Computed values

Compound  Case  Theory  Remark  Number of contacts from film Zr to electrode Ru, normalized by interface area [per nm²]  min. contact length (film Zr to electrode Ru) [angstrom]  Average contact length d$_{avg}$ from zirconium in the film to ruthenium in the electrode [angstrom]
MFM capacitor at V = 0 (film: Pca21 Hf$_{0.5}$Zr$_{0.5}$O$_{2}$ (001), both electrodes: RuO$_{2}$ (100) with O termination)  8 cation planes thick, ordered alloy, rutile RuO2 strained to fit the film, abrupt single-domain model, polarization counted from cubic fluorite, with 1 O removed for each outermost cation at its top interface, polarized away from the top interface, at the interface that the polarization points away from  r2SCAN+rVV10  not checked against measurements; an electrode reconstructed; the film reconstructed here  6.3  2.82  3.25
shorted metal-ferroelectric-metal structure of Pca2_1 ZrO$_{2}$(111) with Ru(0001) as top and bottom electrodes  6 cation planes thick, hcp Ru strained to fit the film, abrupt single-domain model, polarization counted from cubic fluorite, with 1/2 H added for each outermost cation at its top interface, polarized away from the top interface, at the interface that the polarization points away from  r2SCAN+rVV10  not checked against measurements  28.4  3.09  3.50